{"compound": "bare W(110) versus amorphous Si₃N₄ with surface densities of 4.3 nm⁻² NH₂ and 4.3 nm⁻² NH", "system": "initial uptake of tetrakis(tert-butoxo)hafnium after the inhibitor trimethoxy(propyl)silane (100 Pa; a layer with a one-molecule gap in each cell wherever it stays), precursor at 10 Pa", "method": "transition-state theory on rev-vdW-DF2//r2SCAN+rVV10 (no better than guessing on published processes)", "remark": "this method missed its lab check on sticking probabilities; first steps on ideal surfaces, not a film's selectivity; one patch of a glass that a learned potential made; the slab has a lower form; this approach missed its lab check on selectivity", "base-10 logarithm of the uptake rate on W(110) relative to Si₃N₄ at 150 °C": -1.7}
{"compound": "amorphous phase of In-Ga-Zn-O with 2:1:1 cation stoichiometry", "system": "O atom (bonded to 3 In and 1 Ga; 3.80 Å from the defect) at an O vacancy holding one H (charge +1; as H on metal; the missing O was bonded to 3 In and 1 Zn; nearest metals In at 1.9 Å, In at 2.2 Å, In at 2.3 Å, Ga at 3.5 Å and Zn at 3.5 Å)", "method": "r2SCAN", "remark": "not checked against measurements; a learned potential made the glass; includes a lasting rearrangement of the glass; without the cell's charged background, about 0.2 eV higher per unit of positive charge; with the core hole its sign may differ", "ΔE_B(O 1s, initial state) with respect to the pristine-film O average [eV]": -0.21, "initial-state oxygen 1s core-electron binding energy minus that of the same atom without the defect [eV]": 0.00}
{"compound": "free pair of neutral iron and gallium atoms", "system": "lowest electronic state found, classical scattering by the repulsive part of the potential, Ga striking Fe at rest, by laboratory energy", "method": "scalar-relativistic r2SCAN", "remark": "not checked against measurements", "−(1/N)(dE/dx)_n at E = 225 eV [eV Å²]": 392, "−(1/N)(dE/dx)_n at E = 675 eV [eV Å²]": 727, "−(1/N)(dE/dx)_n at E = 2249 eV [eV Å²]": 1260, "−(1/N)(dE/dx)_n at E = 6746 eV [eV Å²]": 1950}
{"compound": "amorphous InGaZnO4 (cooled at 3 K/ps)", "system": "O atom (bonded to 3 In and 1 Ga at 1.88 to 2.31 Å), defect-free, quenched sample 5", "method": "r2SCAN", "remark": "such values missed their lab check; a learned potential made the glass", "¹⁷O quadrupole coupling constant (C_Q) [MHz]": 2.79, "quadrupolar asymmetry": 0.71}
{"compound": "bilayer model 2 of a-SiO₂ on top of a-InGaZnO₄", "system": "In atom (bonded to 5 O at 2.09 to 2.29 Å; 3.7 Å from the defect's centre; 0.4 Å into the amorphous InGaZnO4 from the interface) at an O vacancy with added H (charge +1; 2.8 Å into the amorphous SiO2 from the interface) in a stack", "method": "r2SCAN ΔSCF on HSE06 geometries", "remark": "atoms' shifts narrowly missed their lab check; one small model of the interface; atoms move off their sites", "ΔE_B(In 3d) referenced to the average line position inside the a-InGaZnO₄ layer without the defect [eV]": 0.98}
{"compound": "monoclinic HfO₂", "space_group": "P2₁/c, no. 14", "system": "interstitial Ru, charge +1, spin 1/2, about Ci symmetry, nucleus: Ru with 4 O at 2.06 to 2.07 Å and 2 Hf at 2.52 Å, part of the defect and with the most spin", "method": "DD-PBE0 on HSE06 geometries", "net spin within the atom's Voronoi cell [electrons]": 0.853}
{"compound": "bare Al(111) surface", "system": "surface Al atom (bonded to 9 Al, and to Cl of the adsorbate; 0.2 Å above the adsorbate-free surface's top heavy atom) beside reacted SiH2Cl2 (split into ClH2Si (on Al) and Cl (on Al)), coverage 0.91 per nm²", "method": "r2SCAN ΔSCF on r2SCAN+rVV10 geometries", "remark": "its lab check passed, but had no case like this; other products may be lower", "Al 2p3/2 core-level binding energy relative to E_F (calibrated against one experimental peak) [eV]": 73.02, "XPS chemical shift of Al 2p3/2 from the substrate component [eV]": 0.36, "ΔBE_initial(Al 2p3/2) vs. substrate peak [eV]": 0.42, "final-state (screening) contribution to the Al 2p3/2 binding energy shift from the substrate line [eV]": -0.06}
{"compound": "hydrogen interstitial (H_i) in a-In-Ga-Zn-O with In:Ga:Zn = 1:4:1", "system": "174-atom sample no. 3", "method": "HSE06 (relaxed in HSE06) + transition-state theory with r2SCAN prefactors", "remark": "a learned potential made the glass; the activation energy is too high, to judge by measurements", "Arrhenius E_a of defect diffusivity D, charge +1, 100–400 °C [eV]": 1.31, "lg(D_0 / cm² s⁻¹), charge state +1, Arrhenius fit over 100–400 °C": -1.8}
{"compound": "cyclic adsorbate cyclo[CH₂CH₂CH₂CH₂CH₂CH] on a Co(0001) slab", "method": "rev-vdW-DF2", "remark": "this method missed its lab check", "formation energy referenced to gas-phase CH₄ and H₂ [eV]": 4.03}
{"compound": "α-Al₂O₃", "space_group": "R3̄c, no. 167", "system": "As dopant on an Al site, neutral, 1e20 defects/cm³", "method": "PBEsol (partly with r2SCAN force constants) + T-matrix and Boltzmann transport", "remark": "the same calculation in r2SCAN missed its lab check", "mode-averaged phonon-defect scattering rate at 2 THz with only the interatomic force constants (IFCs) perturbed [ns⁻¹]": 0.41, "mode-averaged phonon-defect scattering rate at 3 THz with only the interatomic force constants (IFCs) perturbed [ns⁻¹]": 2.2, "mode-averaged phonon-defect scattering rate at 4 THz with only the interatomic force constants (IFCs) perturbed [ns⁻¹]": 7.8, "mode-averaged phonon-defect scattering rate at 6 THz with only the interatomic force constants (IFCs) perturbed [ns⁻¹]": 77, "mode-averaged phonon-defect scattering rate at 8 THz with only the interatomic force constants (IFCs) perturbed [ns⁻¹]": 130, "mode-averaged phonon-defect scattering rate at 12 THz with only the interatomic force constants (IFCs) perturbed [ns⁻¹]": 120}
{"compound": "reactant complex of the gas-phase abstraction Ru(PhEt)(chd) + H → Ru(cyclo[C(CH2CH2)CHCHCHCHCH])(chd) + H2", "system": "doublet; PhEt: ethylbenzene, chd: 1,3-cyclohexadiene", "method": "PBE0-D3(BJ)//ωB97X-D3(BJ)", "remark": "not checked against measurements", "relative enthalpy ΔH at 298 K (isolated reactants taken as zero) [kJ/mol]": 0.7}
{"compound": "slab of Si(111) whose top-layer atoms are each capped with one H", "system": "etch step (*Si)3Si• + CH3Cl(g) → (*Si)3SiCl + CH3(g) (the dangling bond taking Cl from CH3Cl), 1.15 nm² cell", "method": "transition-state theory on rev-vdW-DF2//r2SCAN+rVV10", "remark": "r2SCAN+rVV10 missed its lab check on barriers; semilocal DFT tends to lower or remove radicals' barriers", "log10 of the reaction rate per free site in s⁻¹ from the gas phase at 1 Torr and 25 °C": 3.5, "log10 of the reaction rate per free site in s⁻¹ from the gas phase at 1 Torr and 250 °C": 3.5, "log10 of the reaction rate per free site in s⁻¹ from the gas phase at 1 Torr and 600 °C": 3.8, "log base 10 of the per-second reaction rate constant of the adsorbed species at 25 °C": 9.5, "log base 10 of the per-second reaction rate constant of the adsorbed species at 250 °C": 10.7}
{"compound": "gas-phase reaction Sn(tBu)(NMe2)3 + NH3 → Sn(NH2)(NMe2)3 + isobutane", "method": "ωB97M-V//PBE0-D3(BJ)", "remark": "not checked against measurements; the barrier from the reactants' complex may be much higher", "Δ‡H (one step, 298 K, from separated reactants) [kJ/mol]": 191.2, "ΔG^‡ at 298 K, 1 bar for one step, referenced to isolated reactants [kJ/mol]": 238, "ΔG^‡ at 500 K, 1 bar for one step, referenced to isolated reactants [kJ/mol]": 269, "ΔG^‡ at 700 K, 1 bar for one step, referenced to isolated reactants [kJ/mol]": 299}
{"compound": "Ce-substituted HfO₂ with the tetragonal P42/nmc structure and an Ce cation fraction of 37.5%", "system": "stress-free, one quasi-random Hf20Ce12O64 cell", "method": "PBEsol", "remark": "not checked against measurements; the tetragonal cell is distorted, and is tetragonal only on average", "calculated E_g (counting any defect levels) [eV]": 2.0}
{"compound": "amorphous phase of In-Ga-Zn-O with 1:3:6 cation stoichiometry", "system": "Zn atom (bonded to 4 O; 2.48 Å from the defect) at an O vacancy (charge +2; the missing O was bonded to 1 Ga and 2 Zn; nearest metals Zn at 1.9 Å, Ga at 2.4 Å, Zn at 2.5 Å, Ga at 2.8 Å and Zn at 3.6 Å)", "method": "r2SCAN", "remark": "not checked against measurements; a learned potential made the glass; without the cell's charged background, about 0.2 eV higher per unit of positive charge; with the core hole its sign may differ", "ΔE_B(Zn 1s, initial state) with respect to the pristine-film Zn average [eV]": 0.35, "initial-state zinc 1s core-electron binding energy minus that of the same atom without the defect [eV]": 0.36}
{"compound": "the aqueous cleavage of the Si-C bond of Si(OH)3-C2H5 (a cluster model of a low-k film, as made or after a plasma) by OH⁻", "system": "3 further explicit waters, etchant at 1 mol/L, associative path", "method": "DLPNO-CCSD(T)/CBS//B3LYP-D4 plus ωB97M-V/SMD solvation", "remark": "this method missed its lab check", "free energy of the pre-reaction complex with respect to the isolated reactants at 25 °C [kJ/mol]": -2.1, "G_rel of the 1st TS (forming Si–O bond, 25 °C, zero at separated reactants) [kJ/mol]": 52.8, "Gibbs free energy of the intermediate (adduct) relative to the separated reactants at 25 °C [kJ/mol]": 38.1, "Gibbs free energy change ΔG on going from the separated reactants to the second TS (Si–C scission and hydrogen transfer) at 25 °C [kJ/mol]": 138.0, "relative Gibbs energy of the post-reaction complex (25 °C, separated reactants as zero) [kJ/mol]": -103.3}
{"compound": "product-side complex on the gas-phase ligand-exchange pathway from CuCl + AlI₃ to CuI + AlClI₂", "system": "singlet", "method": "r2SCAN-D4//ωB97X-D3(BJ)", "remark": "not checked against measurements", "relative enthalpy ΔH at 298 K (isolated reactants taken as zero) [kJ/mol]": -235.5}
{"compound": "RuAl intermetallic", "space_group": "Pm3̄m, no. 221", "system": "Cu dopant on an Al site, rich limits set by the pure elements or spontaneous vacancies, ignoring other compounds", "method": "PBEsol on r2SCAN geometries", "remark": "not checked against measurements", "defect formation energy of dissolved Cu, Ru-rich chemical potentials, bulk Cu reference [eV]": 1.00, "defect formation energy of dissolved Cu, Al-rich chemical potentials, bulk Cu reference [eV]": 2.26}
{"compound": "reaction Ru(CH2CHCHCH2)(PhEt)(g) → Ru(s) + PhEt(g) + CH2CHCHCH2(g)", "system": "PhEt: ethylbenzene", "method": "rev-vdW-DF2", "remark": "this method missed its lab check, putting depositions too far uphill", "electronic reaction energy ΔE_r [eV]": -0.81, "reaction Gibbs energy at 200 °C with all gaseous species at partial pressures of 1 bar [eV]": -1.78, "reaction Gibbs energy at 300 °C with all gaseous species at partial pressures of 1 bar [eV]": -1.97, "reaction Gibbs energy at 400 °C with all gaseous species at partial pressures of 1 bar [eV]": -2.16}
{"compound": "reaction Co(CH3NC(CH2)NCH3)(Me-amd)* → Co(Me-amd)* + CH3NC(CH2)NCH3* on Si-terminated CoSi2(111)", "system": "Me-amd: N,N'-dimethylacetamidinate", "method": "optB88-vdW//rev-vdW-DF2", "remark": "the same calculation in rev-vdW-DF2 missed its lab check; the barrier may be too low, as DFT didn't follow the whole path", "intrinsic activation energy of the surface step, from the adsorbed reactant [eV]": 1.05}
{"compound": "monoclinic Ga₂O₃", "system": "vacant O site, charge +1, spin 1/2, on the O site with 3 Ga at a mean 1.91 Å, about Cs symmetry", "method": "HSE06", "remark": "this charge is never the stable one", "net spin magnetization summed over all Ga sites [electrons]": 0.64, "net spin magnetization summed over all O sites [electrons]": 0.36}
{"compound": "dissociation of Ti(GeH₃)Cl₃ into Ti(GeH₃)Cl₂ and Cl in the gas phase", "method": "ωB97M-V//ωB97X-D3(BJ)", "remark": "not checked against measurements", "bond dissociation energy (BDE) at 0 K [eV]": 4.07}
{"compound": "an isolated pair of neutral Nb and Sn atoms", "system": "lowest electronic state found", "method": "scalar-relativistic r2SCAN", "energy difference ΔE between the second-lowest and lowest electronic configurations found at a separation of 0.35 Å [eV]": 0.42, "energy difference ΔE between the second-lowest and lowest electronic configurations found at a separation of 0.4 Å [eV]": 0.53, "energy difference ΔE between the second-lowest and lowest electronic configurations found at a separation of 0.45 Å [eV]": 0.42, "energy difference ΔE between the second-lowest and lowest electronic configurations found at a separation of 0.5 Å [eV]": 0.13, "energy difference ΔE between the second-lowest and lowest electronic configurations found at a separation of 0.6 Å [eV]": 0.77, "energy difference ΔE between the second-lowest and lowest electronic configurations found at a separation of 0.7 Å [eV]": 0.18}
{"compound": "oxygen vacancy in amorphous In–Ga–O (In:Ga = 3:1)", "system": "180-atom sample no. 1, Fermi level at the conduction band minimum, against ½O2", "method": "r2SCAN", "remark": "a learned potential made the glass; not checked against measurements", "ΔE_f of the most stable configuration among the sites, q = +2 [eV]": 1.33}
{"compound": "bare Mo(110) versus 4H-SiC(0001), with one OH on each top Si atom", "system": "initial uptake of MoCl5 after the inhibitor aniline (100 Pa; a full layer wherever it stays), precursor at 10 Pa", "method": "transition-state theory on optB88-vdW//r2SCAN+rVV10 (no better than guessing on published processes)", "remark": "r2SCAN+rVV10 missed its lab check on sticking probabilities; first steps on ideal surfaces, not a film's selectivity; the limits are for a further step that takes 1 s or no time; this approach missed its lab check on selectivity; uptake on hydroxylated SiC may be too high", "lower end of the estimated range of log10 of the Mo(110) versus hydroxylated SiC uptake-rate ratio at 400 °C": 5.7, "upper limit of lg of the ratio of uptake rates, Mo(110) over hydroxylated SiC, at 400 °C": 7.1}
{"compound": "decomposition of adsorbed SiBr₃I to adsorbed SiBr₃ and adsorbed I on silicon-terminated TiSi(210) (indexed with b < c < a)", "method": "RPBE//rev-vdW-DF2", "remark": "it probably has a faster way to split; DFT didn't follow the whole path", "intrinsic activation energy of the surface step, from the adsorbed reactant [eV]": 0.36, "transition-state energy referenced to the vapor-phase reactant [eV]": 0.40}
{"compound": "gas-phase reaction Zr(OMe)3(OEt) → ZrH(OMe)3 + MeCHO", "method": "ωB97M(2)//PBE0-D3(BJ)", "remark": "not checked against measurements", "heat of reaction at 298 K (ΔH, negative if exothermic) [kJ/mol]": 228.2}
{"compound": "amorphous phase of In-Ga-Zn-O with 1:2:1 cation stoichiometry", "system": "Ga atom (bonded to 5 O; to 4 O without the defect; 2.95 Å from the defect) at interstitial H (charge -1; as a hydroxyl; nearest metals In at 2.5 Å, In at 2.6 Å, In at 2.6 Å, Ga at 2.9 Å and In at 3.0 Å)", "method": "r2SCAN", "remark": "not checked against measurements; a learned potential made the glass; it may ionize in a larger cell; metals trap two of the electrons, and in HSE06 such forms are almost never as stable as charge +1; includes a lasting rearrangement of the glass; without the cell's charged background, about 0.2 eV higher per unit of positive charge; with the core hole its sign may differ", "ΔE_B(Ga 1s, initial state) with respect to the pristine-film Ga average [eV]": -0.27, "initial-state gallium 1s core-electron binding energy minus that of the same atom without the defect [eV]": 0.00}
{"compound": "the aqueous reaction HF + In(OH)2(NHIn(OH)2(H2O))(H2O) → In(OH)2(NH2)(H2O) + InF(OH)2(H2O)", "system": "undissociated molecules at 1 mol/L in pure water, no explicit solvent", "method": "PBE0-D3(BJ)/SMD//B3LYP-D4", "remark": "checked against only a few measurements; the continuum hydrates HF too weakly", "reaction free energy at 25 °C [kJ/mol]": -40.7}
{"compound": "product complex of the gas-phase silylation Ru(Me-amd)2(CO)2 + Si2H6 → Ru(Me-amd)(SiH3)(CO)2 + SiH3N(C(CH3)(NCH3))(CH3)", "system": "singlet; Me-amd: N,N'-dimethylacetamidinate", "method": "r2SCAN-D4//ωB97X-D3(BJ)", "remark": "not checked against measurements", "relative enthalpy ΔH at 298 K (isolated reactants taken as zero) [kJ/mol]": -99.3}
{"compound": "chlorine adatom on the (100) face of HfN with both hafnium and nitrogen in the terminating layer", "method": "rev-vdW-DF2", "remark": "this method missed its lab check; the program warned about an electronic state", "E_ad (negative = bound) [eV]": -4.76, "formation energy referenced to gas-phase HCl and H₂ [eV]": -2.48}
{"compound": "Ge2O≡Si• center near the interface of HfO₂/SiO₂ with Si₀.₇₅Ge₀.₂₅(001) coherently strained to Si", "system": "0.4 Å into the Si0.75Ge0.25 from interface 4, the lower (001) face of Si0.75Ge0.25 against SiO2", "method": "r2SCAN", "remark": "one site in one model; shallow levels aren't counted", "stable charge state at the VBM of Si₀.₇₅Ge₀.₂₅ [e]": 0.00, "stable defect charge state at E_F = E_C of Si₀.₇₅Ge₀.₂₅ [e]": -1}